Simulation summary

Crystal  Symmetry  Theory  Density [g/cm³]  Energy above competing phases [meV/atom]  States at Fermi level [per eV per atom]
YLi4As2  R-3m, #166  PBEsol  3.84  9  0.25